Calculated properties

We ran r2SCAN+rVV10 on a single Sn adatom on Cu(110) and found that its nearest-neighbor Cu distance at the lowest-energy site is 2.63 Å, its adsorption height at the most stable site, measured from the clean surface's topmost atom is 1.45 Å, its Bader charge in the ground-state adsorption site is 0.23 e and its unsigned Hirshfeld spin moment of the adatom in its ground-state adsorption site is 0.00 μB.